First-principles data

| Formula | System | Functional | Remark | Binding energy of the W 4f7/2 photoemission line (zero at the Fermi level, calibrated using one measured line) [eV] | W 4f7/2 BE shift from the substrate signal [eV] | Initial-state term of ΔE_B(W 4f7/2) relative to the substrate line [eV] | Relaxation contribution to the W 4f7/2 chemical shift with respect to the substrate peak [eV] |
|---|---|---|---|---|---|---|---|
| O-covered W(110) (0.50 ML, threefold sites, 2×1) | surface W atom (bonded to H, O and 10 W; 1.1 Å below the adsorbate-free surface's top heavy atom) beside the adsorbed product of the step N2H4 → NHNH2* + H* (N2H4 dissociates at a bond to H), coverage 0.88 per nm² | r2SCAN ΔSCF on r2SCAN+rVV10 geometries | its lab check passed, but had no case like this; the product may have lower forms | 31.59 | 0.19 | 0.31 | -0.12 |